Formula; Symmetry; Method; Electronic density of states near the Fermi level (within about 0.2 eV) [states/eV per atom]
LuZr3N4; Pm-3m; r²SCAN; 0.270